K4ZnAs2 [R-3m] by hybrid DFT (HSE06) → calculated band gap 1.43 eV
YCuSe2 [R3m] by DFT (r2SCAN) → calculated band gap 0.97 eV
WH2 [Fm-3m] by DFT (r2SCAN) → calculated band gap 0.00 eV
TlLaTe2 [R-3m] by G0W0 with spin-orbit coupling → calculated band gap 1.61 eV
YPdSb [F-43m] by HSE06+D3 → calculated band gap 0.45 eV
Rb2GeF6 [P-3m1] by hybrid DFT (HSE06) → calculated band gap 8.81 eV
NaZnSb [P4/nmm] by hybrid DFT (HSE06) → calculated band gap 0.07 eV
Hf2CN [R-3m] by DFT (r2SCAN) → calculated band gap 0.00 eV
Cd3BeTe4 [P-43m] by hybrid DFT (HSE06) → calculated band gap 2.10 eV
K2PbO3 [Cmc21] by hybrid DFT (HSE06) → calculated band gap 2.78 eV
KMgAs [P4/nmm] by DFT (r2SCAN) → calculated band gap 1.80 eV
Na4BeAs2 [R-3m] by r²SCAN+rVV10 → calculated band gap 1.11 eV